Formula & Symmetry & Case & Theory & Result \\
\hline
cubic GaY$_{2}$Ag & Fm$\bar{3}$m, No. 225 & on the lattice of MgY2Ag & LDA & density of states within about 0.2 eV of the Fermi energy 0.835 states/eV per atom; mean carrier speed at the Fermi energy 2.473 10⁵ m/s \\
orthorhombic Rh$_{4}$AgLi & Pmmm, No. 47 & +2.4% shear strain between [010] and [001] & HSE & density of states within about 0.2 eV of the Fermi energy 0.653 states/eV per atom; strain energy per atom 2.370 meV/atom; shear stress 2.249 GPa \\
MgPd5 & Cmmm & at 4.5 GPa & LDA & density of states within about 0.2 eV of the Fermi energy 0.977 states/eV per atom \\
YCo2P2 & I4/mmm & - & HSE & density of states within about 0.2 eV of the Fermi energy 0.217 states/eV per atom; spin polarisation of the electronic states near the Fermi level 8.74 %; Hill-averaged shear modulus G$_{H}$ 119.6 GPa; E$_{Hill}$ 289.2 GPa; elastic stiffness c11 327.1 GPa; elastic stiffness c12 61.01 GPa \\
NiAs-type niobium(II) sulfide & P6$_{3}$/mmc, No. 194 & - & GGA-PBEsol & density of states within about 0.2 eV of the Fermi energy 0.654 states/eV per atom; mean carrier speed at the Fermi energy 5.216 10⁵ m/s \\
Y2NiAg & Amm2 & - & AM05 & density of states within about 0.2 eV of the Fermi energy 0.669 states/eV per atom; mean carrier speed at the Fermi energy 3.866 10⁵ m/s \\
cubic Ca$_{6}$InGaO$_{2}$ & Fm$\bar{3}$m, No. 225 & at 4 GPa & GGA-PBEsol & density of states within about 0.2 eV of the Fermi energy 0.750 states/eV per atom \\
tetragonal CuRh$_{3}$ & I4/mmm, No. 139 & on the lattice of IrRh3 & r²SCAN & density of states within about 0.2 eV of the Fermi energy 1.190 states/eV per atom; mean carrier speed at the Fermi energy 3.161 10⁵ m/s; Drude plasma energy ħω_p averaged over directions 5.558 eV; free-carrier plasma energy in the ab plane 6.318 eV; Drude plasma frequency for light polarized along c 3.582 eV; ρ × λ (directional average) 6.626 10⁻¹⁶ Ω m² \\
Mg2Ga & P63/mmc & - & GGA-PBEsol & density of states within about 0.2 eV of the Fermi energy 0.373 states/eV per atom; Drude plasma energy ħω_p averaged over directions 7.447 eV; free-carrier plasma energy in the ab plane 7.464 eV; Drude plasma frequency for light polarized along c 7.413 eV; ρ × λ (directional average) 9.990 10⁻¹⁶ Ω m²; ρλ perpendicular to the c-axis 10.21 10⁻¹⁶ Ω m² \\
monoclinic NiAuBi$_{3}$ & P2$_{1}$/m, No. 11 & - & optB86b-vdW & density of states within about 0.2 eV of the Fermi energy 0.455 states/eV per atom \\
trigonal Hf$_{2}$NbSe$_{2}$Te$_{4}$ & P3m1, No. 156 & - & LDA & density of states within about 0.2 eV of the Fermi energy 0.400 states/eV per atom \\
NiRu2 & P-3m1 & - & LDA & density of states within about 0.2 eV of the Fermi energy 1.407 states/eV per atom; mean carrier speed at the Fermi energy 3.624 10⁵ m/s \\